Calculated properties

1. rock-salt LaSb in Fm-3m, (111) surface, ending in half a plane of Sb over La: r²SCAN+rVV10 E_vac − E_F 4.83 eV
2. RuSb(100) in Pnma, orthorhombic, terminated by half a plane of Sb over 2 Ru: r2SCAN E_vac − E_F 4.56 eV
3. GaCu₂Ba(101̄1) in R3̄m, rhombohedral, terminated by Cu over Ba: r2SCAN E_vac − E_F 2.81 eV
4. MgPdSi in P21/c, (001) surface, ending in half a plane of Pd over Mg: r2SCAN E_vac − E_F 3.98 eV
5. V₆O₁₃ (hexavanadium tridecaoxide) in C2/m, monoclinic, (001) facet, terminated by 2 O over O: r2SCAN E_vac − E_F 5.24 eV
6. 1T-vanadium disulfide(0001), terminated by S over V: r²SCAN+rVV10 E_vac − E_F 5.76 eV
7. PtPdIrRu(001) in P4mm, tetragonal, terminated by Pd over Ir: r2SCAN E_vac − E_F 4.83 eV
8. Ga₃Y₁₀Sb₃(101̄1) in P6̄2m, hexagonal, terminated by YSb over Y: r2SCAN E_vac − E_F 3.08 eV
9. NdAu3Al7 in R-3c, (10-11) surface, ending in Al over AuAl and Nd: r2SCAN E_vac − E_F 4.04 eV
10. In₈IrCe₂(100) in P4/mmm, tetragonal, terminated by Ce₂IrIn₃ over 5 In: r2SCAN E_vac − E_F 3.51 eV
11. GaPdZnO₄(111̄) in C2/m, monoclinic, terminated by 2 O over PdGa: r2SCAN E_vac − E_F 5.89 eV
12. MgCu2-type erbium dialuminide(100), terminated by Er over 2 Al: r2SCAN E_vac − E_F 3.03 eV
13. RuMgLa₂O₆(101̄1) in R3̄, rhombohedral, terminated by half a plane of Ru over O: r2SCAN E_vac − E_F 3.81 eV
14. Ir₂LaGe₂(101) in P4/nmm, tetragonal, terminated by half a plane of La over IrGe: r2SCAN E_vac − E_F 2.97 eV
15. Ga₃Ni₄Mn(0001) in R3̄m, rhombohedral, terminated by Ni over Ga: r2SCAN E_vac − E_F 4.48 eV
16. InPd₆Ti(101) in P4/mmm, tetragonal, terminated by PdIn over 2 Pd: r2SCAN E_vac − E_F 4.24 eV